Computed values

Compound  Case  Method  Remark  Result
isolated slab with 8 metal-atom layers built from bulk ferroelectric Pca21 Hf0.5Zr0.5O2 in the (011) orientation  5 H2O adsorbed for every 37 Å² of each face, alternately stacked Hf and Zr planes, polar direction parallel to c  r2SCAN+rVV10  not checked against measurements  mean Bader charge of H2O bound to no cations (at the polarization's negative face) 0.00 e; mean metal–H2O distance for H2O bonded to 1 metal atom at the negative polar face 2.25 angstrom; mean net charge from Bader analysis of H2O with 1 cation neighbour on the polarisation's negative face 0.01 e
isolated slab with 6 metal-atom layers built from bulk ferroelectric Pca21 ZrO2 in the (100) orientation  polarization along c, H2O adsorbed on both sides, 4 per side per 26 Å² surface cell  r2SCAN+rVV10  not checked against measurements; some molecules are loosely bound and turn easily; sensitive to the arrangement of H  mean Bader charge of H2O bound to no cations (at the face with the higher vacuum level) 0.00 e; ⟨d(H2O–cation)⟩ for H2O bound to 1 cation (higher-vacuum-level surface) 2.33 angstrom; average net Bader charge of H2O with 1 cation neighbor at the higher-vacuum-level surface 0.00 e